Relaxed structures from a DFT study of interstitial H in amorphous In-Sn oxide (In:Sn = 9:1)

They can include metastable forms and reference structures, such as a clean host or a free molecule. Learned potentials proposed many of the starting structures, and made any amorphous part.

A periodic cell (HIn54O93Sn6, charge -1), relaxed in r2SCAN:
154
Lattice="12.6085 0 0 0 12.6085 0 0 0 12.6085" pbc="T T T"
O 7.184 7.623 0.017
O 9.209 9.428 0.085
O 12.252 8.645 0.181
O 10.238 6.601 0.45
H 5.382 0.162 0.562
O 2.719 11.123 0.723
O 0.146 11.95 0.744
In 5.941 4.745 0.761
In 12.384 6.418 0.77
In 4.368 9.923 0.877
In 8.118 11.096 0.906
In 11.788 2.864 1.042
In 1.043 9.955 0.976
In 2.209 0.583 1.095
O 9.76 3.799 1.267
O 2.14 6.523 1.315
O 6.413 2.807 1.702
In 10.597 8.864 1.669
O 1.083 2.293 1.781
In 2.171 4.255 1.766
In 8.559 2.133 1.892
In 7.064 8.076 1.994
O 7.534 0.207 2.076
O 3.938 1.491 2.118
O 0.024 4.72 2.061
In 9.284 5.693 2.082
O 4.83 8.263 2.131
O 4.291 4.869 2.228
O 10.707 1.358 2.294
O 7.109 5.774 2.324
O 9.857 11.06 2.289
Sn 5.54 0.308 2.452
O 12.242 10.022 2.619
In 11.762 12.077 2.632
O 11.895 7.327 2.722
O 9.057 7.784 2.653
O 7.266 10.133 2.657
Sn 3.143 7.328 2.848
O 2.232 9.151 2.805
O 4.646 11.161 2.902
O 1.668 -0.001 3.1
In 4.719 3.063 3.352
O 8.782 2.773 3.893
O 2.517 3.563 3.899
In 1.059 1.95 3.969
In 12.157 5.531 4.027
O 1.571 6.635 4.045
In 2.759 11.063 4.023
O 9.998 5.641 4.121
In 0.393 8.7 4.065
In 8.723 10.989 4.073
O 5.75 1.281 4.152
In 6.007 6.018 4.171
O 6.761 8.009 4.173
In 5.821 9.868 4.268
O 12.11 0.367 4.523
In 10.459 1.692 4.502
O 11.943 3.241 4.549
O 4.092 6.831 4.616
In 8.875 7.523 4.817
O 5.427 4.2 4.919
O 9.734 9.397 4.924
O 9.204 0.099 5.224
O 1.168 10.363 5.211
In 8.84 4.31 5.303
In 2.538 5.213 5.345
O 4.073 9.837 5.39
O 6.939 11.271 5.369
O 7.612 5.97 5.58
In 7.065 0.94 5.714
O 11.952 7.874 5.679
O 3.015 12.543 5.795
O 0.409 5.199 6.036
In 0.764 12.246 6.136
O 1.145 1.861 6.247
O 7.681 2.885 6.361
In 4.258 8.042 6.596
In 12.143 3.371 6.753
In 10.685 9.255 6.806
O 5.262 1.844 6.892
O 10.488 1.807 6.893
O 3.335 4.03 6.892
In 3.123 1.883 6.997
In 5.798 3.973 6.984
O 10.184 4.478 7.038
O 6.33 8.737 6.982
O 2.504 6.674 7.05
In 0.488 7.124 7.229
O 9.261 7.528 7.182
In 3.617 11.1 7.215
O 11.678 11.519 7.17
Sn 9.837 12.5 7.303
O 5.109 6.237 7.353
In 7.163 10.597 7.543
O 9.241 10.578 7.478
O 7.79 0.293 7.654
In 7.139 6.966 7.787
O 3.15 9.23 7.959
In 8.834 3.11 8.11
O 7.481 4.853 8.141
O 1.804 11.854 8.12
O 5.396 11.615 8.23
O 12.171 8.869 8.272
In 10.142 6.128 8.435
Sn 3.476 5.485 8.473
In 5.766 1.086 8.782
O 12.494 3.227 8.825
O 12.179 6.288 8.92
In 0.124 10.817 8.963
O 3.578 1.525 9.104
O 4.884 4.166 9.085
O 10.172 0.143 9.3
O 7.212 2.484 9.442
O 2.227 4.43 9.642
O 7.704 10.339 9.736
In 11.622 1.69 9.804
O 3.235 6.99 9.843
O 5.229 9.019 9.838
O 9.752 2.656 9.913
O 7.098 6.759 9.934
Sn 3.191 9.093 10.005
In 2.41 0.055 10.135
O 0.288 0.013 10.212
In 6.63 4.537 10.176
O 9.663 5.346 10.229
In 0.257 4.775 10.289
O 9.989 8.1 10.254
O 1.253 9.506 10.327
In 8.535 0.9 10.466
In 5.789 10.916 10.525
O 3.648 11.067 10.456
In 12.174 8.213 10.55
O 11.304 10.41 10.595
O 6.414 0.31 10.692
Sn 9.351 9.983 10.747
In 3.376 3.102 10.845
In 5.669 7.633 11.248
O 0.67 6.566 11.437
In 8.763 6.801 11.482
O 5.299 3.278 11.649
In 9.613 3.784 11.695
O 2.697 1.296 11.78
O 9.204 11.867 11.752
In 11.417 12.152 11.817
O 11.271 1.596 11.931
O 4.893 5.863 11.928
In 2.826 6.347 11.886
O 11.751 4.221 11.956
O 7.7 4.817 12.004
O 3.591 8.502 12.025
O 8.284 1.946 12.321
O 2.363 4.283 12.308
In 6.198 1.649 12.404
O 6.163 10.509 12.597

A periodic cell (HIn54O93Sn6, charge -1), relaxed in HSE06:
154
Lattice="12.6085 0 0 0 12.6085 0 0 0 12.6085" pbc="T T T"
O 6.149 10.546 0.014
O 9.228 9.472 0.137
O 12.27 8.662 0.209
H 5.362 0.193 0.539
O 10.241 6.598 0.456
O 2.702 11.126 0.747
In 5.938 4.723 0.751
In 12.384 6.441 0.782
O 0.119 11.952 0.774
In 4.352 9.93 0.853
In 8.122 11.11 0.936
In 11.794 2.87 1.014
In 1.023 9.982 1.035
In 2.223 0.598 1.113
O 9.763 3.807 1.237
O 2.166 6.526 1.343
O 6.443 2.81 1.676
In 10.595 8.855 1.685
O 1.079 2.307 1.772
In 2.18 4.265 1.771
In 8.57 2.145 1.875
O 7.513 0.233 2.019
O 0.029 4.739 2.047
In 7.05 8.083 1.977
O 3.961 1.502 2.111
In 9.276 5.688 2.067
O 4.8 8.295 2.132
O 4.305 4.798 2.209
O 10.702 1.376 2.276
O 7.1 5.787 2.3
O 9.828 11.077 2.348
Sn 5.545 0.316 2.437
O 9.041 7.778 2.637
O 12.206 10.033 2.647
In 11.704 12.085 2.628
O 11.9 7.342 2.734
O 7.271 10.129 2.67
O 2.204 9.175 2.83
Sn 3.118 7.375 2.871
O 4.652 11.187 2.914
O 1.731 0.045 3.122
In 4.719 3.055 3.361
O 8.818 2.782 3.872
O 2.503 3.579 3.899
In 1.058 1.959 3.961
In 12.158 5.535 4.011
In 2.779 11.1 4.049
O 5.777 1.279 4.136
O 10.001 5.635 4.095
In 5.994 6.008 4.145
O 1.563 6.662 4.063
In 0.381 8.728 4.092
In 8.722 10.951 4.122
O 6.731 8.002 4.15
In 5.816 9.874 4.25
O 12.12 0.367 4.495
In 10.463 1.682 4.496
O 11.949 3.224 4.551
O 4.084 6.819 4.593
In 8.839 7.501 4.775
O 5.43 4.2 4.914
O 9.694 9.343 4.966
O 9.213 0.085 5.217
O 1.183 10.393 5.204
In 8.841 4.302 5.283
In 2.519 5.221 5.348
O 4.09 9.827 5.395
O 6.94 11.25 5.373
O 7.617 5.956 5.531
In 7.06 0.923 5.714
O 11.97 7.908 5.709
O 3.03 12.538 5.83
O 0.391 5.199 6.015
In 0.764 12.253 6.139
O 1.157 1.849 6.243
O 7.678 2.873 6.328
In 4.28 8.043 6.602
In 12.15 3.358 6.74
O 5.257 1.847 6.901
O 10.485 1.79 6.873
O 3.317 4.036 6.888
In 10.63 9.182 6.854
In 3.124 1.889 7.009
In 5.802 3.965 6.971
O 10.176 4.435 7.012
O 6.353 8.723 7.015
O 2.495 6.67 7.066
In 0.483 7.115 7.237
O 9.257 7.47 7.227
In 3.623 11.095 7.233
O 11.69 11.55 7.185
O 5.106 6.244 7.342
Sn 9.844 12.492 7.293
O 9.241 10.578 7.459
O 7.802 0.288 7.628
In 7.169 10.59 7.557
In 7.14 6.947 7.8
O 3.202 9.223 7.973
In 8.823 3.056 8.071
O 7.495 4.836 8.11
O 1.806 11.826 8.126
O 5.409 11.612 8.227
O 12.138 8.858 8.296
In 10.15 6.04 8.414
Sn 3.483 5.481 8.472
In 5.758 1.077 8.783
O 12.488 3.222 8.812
O 12.173 6.249 8.892
In 0.118 10.81 8.953
O 3.573 1.514 9.105
O 4.906 4.181 9.051
O 10.158 0.164 9.284
O 7.211 2.468 9.413
O 2.243 4.422 9.651
In 11.612 1.696 9.795
O 7.73 10.349 9.763
O 9.744 2.667 9.888
O 7.081 6.722 9.928
O 3.263 6.978 9.854
O 5.24 9.026 9.89
Sn 3.204 9.091 10.014
In 2.409 0.046 10.131
In 6.65 4.506 10.145
O 0.289 0.018 10.194
O 9.657 5.362 10.234
In 0.271 4.777 10.279
O 9.996 8.131 10.336
O 1.26 9.487 10.286
In 8.545 0.897 10.468
In 5.807 10.917 10.547
O 3.656 11.068 10.454
In 12.171 8.241 10.581
O 11.306 10.43 10.603
O 6.429 0.312 10.682
Sn 9.358 10 10.799
In 3.355 3.095 10.88
In 5.67 7.595 11.239
O 0.653 6.573 11.444
In 8.76 6.796 11.48
O 5.293 3.263 11.621
In 9.613 3.789 11.672
O 2.666 1.289 11.78
O 9.222 11.88 11.77
In 11.445 12.162 11.808
O 11.282 1.59 11.911
O 11.751 4.192 11.915
In 2.822 6.362 11.903
O 7.687 4.814 11.979
O 4.877 5.881 11.986
O 3.57 8.508 12.022
O 8.293 1.96 12.296
O 2.361 4.303 12.318
In 6.219 1.657 12.395
O 7.198 7.671 12.599

A periodic cell (In54O93Sn6), relaxed in r2SCAN:
153
Lattice="12.6085 0 0 0 12.6085 0 0 0 12.6085" pbc="T T T"
In 6.218 1.613 0.007
O 12.247 8.53 0.127
O 9.262 9.509 0.099
O 10.17 6.664 0.429
O 5.876 10.898 0.406
In 5.969 4.711 0.711
In 12.342 6.245 0.672
O 2.63 11.079 0.716
O 0.098 11.932 0.767
In 0.942 9.926 0.908
In 8.286 11.136 0.924
In 11.888 2.859 0.991
In 4.164 9.761 0.98
In 2.404 0.546 1.074
O 9.85 3.874 1.233
O 7.422 0.357 1.447
O 2.203 6.373 1.408
O 4.618 0.988 1.466
In 10.596 8.654 1.548
O 1.187 2.225 1.712
O 6.726 2.96 1.698
In 8.728 2.151 1.793
In 2.257 4.164 1.772
O 0.057 4.641 2.047
In 9.224 5.703 2.041
In 6.943 8.057 1.956
O 4.37 4.344 2.125
O 4.752 8.075 2.086
O 10.755 1.384 2.23
O 7.054 5.84 2.27
Sn 5.789 12.197 2.369
O 12.077 9.947 2.543
O 9.715 11.264 2.464
O 8.956 7.859 2.62
In 11.651 12.035 2.58
O 11.853 7.21 2.669
O 2.138 9.152 2.744
O 7.109 10.519 2.805
Sn 3.02 7.351 2.925
O 4.52 10.818 3.048
O 2.1 0.204 3.152
In 5.22 2.732 3.17
O 8.818 2.68 3.847
In 1.076 1.952 3.933
O 2.356 3.633 3.906
O 5.924 0.879 3.951
In 12.14 5.447 3.98
In 0.269 8.682 4.039
O 9.943 5.622 4.069
In 5.961 5.929 4.13
O 6.724 8.005 4.11
In 2.718 11.059 4.096
O 1.484 6.748 4.157
In 8.692 10.938 4.241
O 12.186 0.333 4.407
In 10.473 1.615 4.516
O 11.904 3.195 4.543
O 4.051 6.674 4.573
In 5.79 9.766 4.567
O 5.601 4.001 4.793
In 8.869 7.463 4.781
O 9.658 9.338 5.026
O 1.051 10.386 5.129
In 8.789 4.241 5.223
O 9.217 0.048 5.312
In 2.491 5.168 5.346
O 7.574 5.934 5.523
O 3.959 9.729 5.523
O 6.926 11.189 5.579
O 11.877 7.877 5.699
In 6.999 0.817 5.776
O 3.017 12.477 5.867
O 0.374 5.175 6.015
O 1.13 1.818 6.24
In 0.726 12.236 6.154
O 7.678 2.779 6.293
In 12.143 3.333 6.722
In 4.187 7.985 6.718
O 5.27 1.749 6.866
O 10.528 1.725 6.929
In 5.796 3.885 6.915
O 3.416 3.986 6.852
O 10.162 4.392 6.942
In 10.616 9.172 6.902
In 3.12 1.843 6.965
O 6.287 8.715 7.013
O 2.486 6.614 7.094
In 0.456 7.082 7.194
O 9.237 7.425 7.178
O 11.641 11.472 7.174
O 5.118 6.17 7.293
In 3.599 11.071 7.318
Sn 9.814 12.432 7.371
O 7.793 0.245 7.723
In 7.145 6.881 7.706
O 9.226 10.495 7.703
In 7.121 10.552 7.759
In 8.839 2.983 8.017
O 7.507 4.768 8.079
O 3.123 9.2 8.07
O 1.76 11.823 8.13
O 12.168 8.829 8.301
O 5.359 11.615 8.331
In 10.128 5.968 8.37
Sn 3.529 5.431 8.481
In 5.713 1.065 8.848
O 12.526 3.24 8.787
O 12.149 6.244 8.886
In 0.11 10.79 8.976
O 3.566 1.519 9.073
O 4.932 4.108 9.086
O 10.145 0.153 9.35
O 7.224 2.416 9.391
O 2.271 4.395 9.618
In 11.601 1.713 9.726
O 9.77 2.731 9.845
O 7.056 6.708 9.854
O 3.442 6.964 9.871
O 7.607 10.433 9.934
O 5.206 9.143 10.029
In 2.369 0.096 10.118
In 6.711 4.441 10.139
Sn 3.15 9.112 10.095
O 0.264 0.049 10.17
O 9.666 5.422 10.245
In 0.313 4.761 10.252
O 9.937 8.181 10.264
O 1.21 9.498 10.362
In 8.509 0.959 10.495
In 12.139 8.176 10.515
O 3.571 11.101 10.515
O 11.326 10.443 10.616
Sn 9.371 10.071 10.722
In 5.693 11.005 10.798
O 6.344 0.372 10.851
In 3.44 3.111 10.875
In 5.604 7.509 11.129
O 0.717 6.559 11.379
In 8.689 6.88 11.431
O 5.382 3.232 11.666
In 9.649 3.845 11.665
O 2.701 1.318 11.756
O 9.264 11.939 11.763
In 11.455 12.232 11.784
O 11.326 1.688 11.876
In 2.805 6.327 11.929
O 11.794 4.338 11.967
O 7.706 4.939 11.979
O 4.852 5.867 12.031
O 3.409 8.468 12.073
O 8.345 2.122 12.23
O 2.33 4.264 12.276
O 7.112 7.895 12.525

A periodic cell (HIn54O93Sn6, charge +1), relaxed in r2SCAN:
154
Lattice="12.6085 0 0 0 12.6085 0 0 0 12.6085" pbc="T T T"
In 6.199 1.625 0.019
O 9.243 9.475 0.06
O 12.189 8.648 0.194
O 10.358 6.451 0.331
O 5.942 11.045 0.465
In 5.955 4.719 0.726
In 4.265 9.715 0.742
O 0.173 11.918 0.708
O 2.79 11.144 0.818
In 12.541 6.596 0.932
In 1.124 9.909 0.874
In 8.251 11.124 0.878
In 11.835 2.853 1.041
In 2.426 0.579 1.083
O 9.828 3.809 1.173
O 7.491 0.361 1.526
O 4.643 1.027 1.483
O 2.162 6.392 1.481
O 1.148 2.252 1.724
O 6.733 2.971 1.691
In 10.616 8.942 1.678
In 8.705 2.125 1.824
In 2.226 4.177 1.784
In 6.983 8.027 1.925
O 12.591 4.723 2.001
In 9.331 5.701 1.997
O 4.785 8.104 1.987
O 4.345 4.317 2.118
O 10.741 1.332 2.248
O 7.123 5.82 2.263
O 9.839 11.055 2.352
Sn 5.801 12.181 2.357
O 9.026 7.839 2.535
In 11.748 12.057 2.55
O 12.276 10.033 2.59
O 11.849 7.354 2.791
O 2.193 9.175 2.845
O 7.173 10.507 2.8
Sn 3.087 7.403 2.937
O 4.591 10.817 3.134
O 2.15 0.263 3.177
In 5.217 2.714 3.155
O 8.877 2.706 3.841
O 5.941 0.882 3.947
O 2.316 3.693 3.913
In 1.096 1.98 3.957
In 12.182 5.482 4.022
O 9.986 5.63 4.044
In 6.003 5.921 4.101
O 6.762 8.007 4.074
In 0.368 8.748 4.11
In 2.778 11.099 4.102
O 1.528 6.75 4.169
In 8.737 10.95 4.176
O 12.229 0.352 4.405
In 10.511 1.622 4.526
O 11.924 3.231 4.551
O 4.11 6.706 4.561
In 5.825 9.769 4.578
In 8.912 7.464 4.711
O 5.588 4.01 4.773
O 9.659 9.345 5.012
In 8.835 4.254 5.212
O 1.16 10.415 5.214
O 9.252 0.032 5.271
In 2.531 5.217 5.357
O 7.611 5.944 5.497
O 4.006 9.761 5.614
O 6.97 11.195 5.58
O 11.906 7.891 5.696
In 7.013 0.818 5.756
O 3.067 12.514 5.923
O 0.415 5.198 6.061
In 0.767 12.264 6.164
O 1.142 1.848 6.256
O 7.694 2.779 6.252
In 12.166 3.35 6.738
In 4.243 8.035 6.771
O 10.542 1.73 6.899
O 5.285 1.768 6.869
In 5.809 3.892 6.879
O 3.442 4.039 6.865
In 10.61 9.162 6.888
In 3.135 1.881 6.955
O 10.185 4.397 6.951
O 6.343 8.726 7.029
O 9.277 7.406 7.15
O 11.648 11.475 7.121
O 2.515 6.708 7.162
In 0.454 7.104 7.213
O 5.144 6.201 7.3
Sn 9.843 12.428 7.348
In 3.61 11.089 7.385
In 7.202 6.872 7.618
O 7.832 0.249 7.709
In 7.159 10.583 7.719
O 9.261 10.489 7.78
In 8.854 2.96 7.971
O 7.511 4.753 8.027
O 1.744 11.805 8.138
O 12.144 8.829 8.292
O 3.485 9.239 8.325
In 10.131 5.973 8.389
O 5.402 11.616 8.418
Sn 3.579 5.499 8.495
O 12.558 3.236 8.819
In 5.676 1.107 8.851
O 12.144 6.259 8.9
In 0.04 10.813 8.945
O 3.544 1.564 9.07
O 4.935 4.148 9.112
O 10.171 0.151 9.324
O 7.226 2.418 9.354
O 2.313 4.509 9.644
In 11.6 1.721 9.761
O 9.749 2.688 9.814
O 7.1 6.724 9.768
O 7.482 10.259 9.921
O 3.572 7.051 10.003
In 2.324 0.15 10.105
In 6.754 4.422 10.07
O 0.235 0.044 10.169
In 0.351 4.807 10.202
O 9.606 5.348 10.228
O 9.93 8.14 10.229
Sn 3.054 9.157 10.303
O 1.123 9.535 10.293
In 8.49 0.918 10.432
O 3.538 11.158 10.48
In 12.091 8.212 10.571
O 11.264 10.428 10.59
Sn 9.308 10.027 10.681
In 5.673 11.082 10.746
O 6.332 0.417 10.837
In 3.43 3.156 10.901
In 5.703 7.354 11.077
O 4.931 9.21 11.227
O 0.605 6.546 11.455
In 8.784 6.845 11.469
In 9.471 3.728 11.632
O 5.368 3.27 11.678
O 9.206 11.902 11.692
O 2.684 1.359 11.754
O 11.665 4.245 11.811
In 11.437 12.195 11.787
O 11.311 1.668 11.912
O 7.644 4.927 11.937
In 2.739 6.372 11.983
H 11.318 5.122 12.103
O 8.3 2.041 12.206
O 2.26 4.301 12.276
O 4.767 6.013 12.263
O 2.659 8.584 12.333
O 7.194 7.766 12.511

A periodic cell (HIn54O93Sn6, charge +1), relaxed in HSE06:
154
Lattice="12.6085 0 0 0 12.6085 0 0 0 12.6085" pbc="T T T"
In 6.217 1.622 0.005
O 9.24 9.501 0.131
O 12.192 8.652 0.223
O 10.345 6.423 0.322
O 5.946 11.031 0.487
In 5.93 4.688 0.704
In 4.248 9.746 0.729
O 0.124 11.888 0.729
In 12.519 6.596 0.926
In 1.109 9.92 0.92
In 8.28 11.15 0.933
O 2.765 11.161 0.852
In 11.834 2.846 1.017
In 2.476 0.608 1.096
O 9.827 3.798 1.143
O 7.498 0.374 1.519
O 4.685 1.004 1.461
O 2.157 6.394 1.48
O 1.142 2.259 1.706
O 6.758 2.97 1.669
In 10.616 8.932 1.716
In 8.719 2.126 1.817
In 2.213 4.18 1.765
In 6.95 7.973 1.893
O 12.571 4.726 1.975
In 9.329 5.677 1.982
O 4.768 8.146 1.973
O 4.323 4.194 2.064
O 10.739 1.333 2.233
O 7.098 5.8 2.252
O 9.835 11.045 2.415
Sn 5.822 12.179 2.36
O 8.999 7.814 2.506
O 12.258 10.029 2.622
In 11.719 12.052 2.559
O 11.848 7.35 2.791
O 2.189 9.186 2.834
O 7.175 10.567 2.842
Sn 3.073 7.421 2.918
In 5.274 2.7 3.141
O 2.236 0.353 3.194
O 4.593 10.856 3.169
O 8.911 2.721 3.827
O 5.971 0.883 3.942
In 1.095 2.009 3.946
O 2.214 3.78 3.893
In 12.195 5.471 3.997
O 9.985 5.622 4.021
O 6.735 8.014 4.044
In 6.004 5.917 4.102
In 0.39 8.764 4.123
In 2.795 11.171 4.111
O 1.523 6.799 4.172
In 8.735 10.93 4.23
O 12.253 0.369 4.379
In 10.519 1.617 4.522
O 4.096 6.642 4.473
O 11.919 3.224 4.56
In 8.879 7.446 4.649
In 5.818 9.781 4.564
O 5.603 4.004 4.755
O 9.619 9.29 5.028
In 8.84 4.25 5.205
O 1.188 10.467 5.181
O 9.27 0.025 5.265
In 2.52 5.252 5.349
O 7.623 5.948 5.471
O 6.96 11.184 5.601
O 11.945 7.955 5.725
O 4.041 9.743 5.652
In 7.011 0.806 5.765
O 0.397 5.216 6.041
O 3.083 12.522 5.951
O 7.696 2.767 6.226
In 0.777 12.283 6.172
O 1.161 1.855 6.251
In 12.169 3.355 6.729
O 3.443 4.05 6.842
O 10.541 1.724 6.886
O 5.285 1.771 6.882
In 5.803 3.878 6.858
O 10.167 4.364 6.94
In 4.277 8.066 6.855
In 10.567 9.095 6.914
In 3.138 1.892 6.969
O 6.371 8.713 7.105
O 11.68 11.53 7.147
O 2.517 6.72 7.173
In 0.457 7.111 7.218
O 9.278 7.359 7.211
O 5.134 6.214 7.298
Sn 9.857 12.432 7.337
In 3.622 11.099 7.395
In 7.21 6.851 7.637
O 7.849 0.259 7.689
O 9.263 10.506 7.687
In 7.176 10.584 7.73
In 8.833 2.923 7.953
O 7.481 4.729 7.997
O 1.758 11.787 8.149
O 12.106 8.822 8.321
In 10.157 5.907 8.379
O 3.496 9.267 8.361
O 5.417 11.613 8.429
Sn 3.575 5.493 8.486
O 12.532 3.239 8.809
In 5.67 1.101 8.86
O 12.151 6.222 8.867
In 0.037 10.809 8.939
O 3.544 1.544 9.068
O 4.925 4.156 9.105
O 10.156 0.155 9.315
O 7.217 2.403 9.35
O 2.311 4.49 9.622
In 11.588 1.719 9.744
O 9.736 2.68 9.794
O 7.063 6.688 9.772
O 7.537 10.298 9.937
In 6.747 4.408 10.044
O 3.563 7.045 10.01
In 2.328 0.137 10.112
O 0.239 0.051 10.155
In 0.361 4.812 10.192
O 9.572 5.334 10.207
O 9.934 8.158 10.318
Sn 3.056 9.17 10.322
O 1.128 9.53 10.27
In 8.496 0.902 10.435
O 3.552 11.163 10.521
In 12.09 8.245 10.602
O 11.26 10.443 10.599
O 6.345 0.402 10.837
Sn 9.318 10.027 10.772
In 5.697 11.069 10.753
In 3.413 3.158 10.912
In 5.692 7.341 11.089
O 4.943 9.205 11.218
O 0.589 6.558 11.45
In 8.774 6.811 11.457
In 9.461 3.717 11.61
O 5.35 3.249 11.669
O 9.232 11.908 11.729
O 2.675 1.361 11.752
O 11.658 4.248 11.778
In 11.459 12.207 11.779
O 11.328 1.67 11.89
O 7.621 4.9 11.913
In 2.731 6.392 11.988
H 11.309 5.115 12.08
O 8.306 2.033 12.189
O 2.256 4.327 12.258
O 4.756 6.037 12.304
O 2.659 8.606 12.329
O 7.209 7.758 12.489

A periodic cell (HIn54O93Sn6, charge +1), relaxed in r2SCAN:
154
Lattice="12.6085 0 0 0 12.6085 0 0 0 12.6085" pbc="T T T"
O 9.207 9.494 0.004
In 6.259 1.643 0.051
O 12.161 8.564 0.098
O 10.147 6.649 0.42
O 5.918 11.051 0.47
In 5.955 4.737 0.734
In 12.287 6.265 0.689
In 4.25 9.707 0.749
O 0.167 11.864 0.73
In 1.072 9.807 0.846
O 2.74 11.095 0.827
In 8.258 11.139 0.867
In 11.855 2.854 1.023
In 2.441 0.476 1.222
O 9.844 3.893 1.267
O 7.472 0.384 1.5
O 4.61 1.005 1.459
O 2.178 6.316 1.46
In 10.584 8.758 1.543
O 1.204 2.186 1.69
O 6.734 2.988 1.72
In 8.729 2.169 1.831
In 2.254 4.145 1.769
O 0.048 4.619 2.036
O 4.743 8.093 1.99
In 6.94 8.073 1.966
O 4.353 4.313 2.119
In 9.229 5.74 2.064
O 10.754 1.353 2.24
O 7.061 5.854 2.292
O 9.781 11.13 2.361
Sn 5.791 12.182 2.351
O 12.161 9.938 2.527
In 11.703 12.006 2.544
O 11.835 7.211 2.646
O 8.968 7.898 2.619
O 2.138 9.143 2.829
O 7.141 10.517 2.799
Sn 3.034 7.363 2.907
O 4.564 10.823 3.128
In 5.213 2.732 3.177
O 2.135 0.226 3.276
O 5.928 0.89 3.941
O 8.839 2.685 3.877
O 2.357 3.644 3.921
In 1.078 1.979 3.961
In 12.164 5.466 3.974
In 0.289 8.685 4.04
O 9.957 5.645 4.085
In 5.969 5.948 4.136
O 6.708 8.024 4.117
In 2.743 11.015 4.11
O 1.483 6.732 4.158
In 8.717 10.969 4.168
O 12.202 0.336 4.386
In 10.5 1.618 4.517
O 11.915 3.219 4.559
O 4.056 6.691 4.551
In 5.805 9.8 4.592
O 5.59 4.021 4.792
In 8.892 7.488 4.773
O 9.595 9.39 5.077
In 8.817 4.261 5.234
O 1.083 10.385 5.179
O 9.234 0.042 5.295
In 2.515 5.203 5.348
O 7.584 5.955 5.524
O 3.972 9.772 5.609
O 6.948 11.22 5.59
In 7.024 0.849 5.743
O 11.842 7.882 5.665
O 3.067 12.524 5.934
O 0.409 5.186 6.045
In 0.755 12.254 6.128
O 1.136 1.841 6.261
O 7.69 2.799 6.3
In 12.152 3.357 6.744
In 4.211 8.058 6.775
O 5.278 1.792 6.898
O 10.516 1.759 6.908
In 5.804 3.918 6.894
O 3.451 4.054 6.887
In 10.6 9.203 6.899
In 3.134 1.894 6.955
O 10.174 4.434 6.974
O 6.309 8.759 7.042
O 2.488 6.739 7.14
O 11.626 11.502 7.121
In 0.415 7.087 7.174
O 9.24 7.451 7.154
O 5.12 6.227 7.3
In 3.625 11.11 7.372
Sn 9.819 12.461 7.366
In 7.171 6.906 7.639
O 7.788 0.249 7.705
In 7.149 10.603 7.732
O 9.265 10.517 7.875
In 8.877 3.01 8.013
O 7.476 4.785 8.051
O 1.739 11.81 8.112
O 12.154 8.838 8.263
O 3.476 9.281 8.335
In 10.114 6.034 8.397
O 5.382 11.632 8.449
Sn 3.545 5.559 8.492
In 5.753 1.099 8.846
O 12.582 3.225 8.809
O 12.127 6.265 8.894
In 0.033 10.829 8.925
O 3.573 1.615 9.139
O 4.917 4.245 9.203
O 10.147 0.229 9.327
O 7.256 2.453 9.376
O 2.263 4.571 9.612
In 11.597 1.75 9.777
O 7.068 6.784 9.786
O 9.785 2.793 9.875
O 7.444 10.265 9.925
In 2.311 0.16 10.015
O 3.556 7.099 9.996
In 6.806 4.461 10.108
O 0.248 0.065 10.155
In 0.282 4.782 10.249
O 9.54 5.436 10.226
O 9.91 8.181 10.189
Sn 3.037 9.197 10.311
O 1.111 9.578 10.291
In 8.544 1.028 10.518
In 12.087 8.214 10.522
O 11.255 10.464 10.548
O 3.52 11.229 10.545
Sn 9.298 10.079 10.616
In 3.555 3.302 10.773
In 5.675 11.116 10.779
O 6.371 0.445 10.86
In 5.635 7.371 11.084
O 4.902 9.248 11.219
O 0.647 6.562 11.385
In 8.702 6.95 11.46
O 5.409 3.246 11.694
In 9.625 3.915 11.704
O 9.215 11.934 11.687
O 2.479 1.44 11.788
In 11.459 12.173 11.793
O 11.38 1.633 11.915
H 1.694 1.987 11.963
O 11.763 4.311 11.955
O 7.654 4.985 11.976
In 2.703 6.365 11.987
O 2.295 4.22 12.233
O 4.733 5.932 12.179
O 8.37 2.166 12.253
O 2.651 8.581 12.33
O 7.094 7.81 12.547
